Computed values

GaBiCaB2O7 (Cmm2, No. 35), valence-band holes / HSE06+SOC / highest power factor over relaxation time (300 K) 7.1 ×10¹⁰ W/(m K² s) / highest power factor over relaxation time (600 K) 11 ×10¹⁰ W/(m K² s) / highest power factor over relaxation time (900 K) 12 ×10¹⁰ W/(m K² s)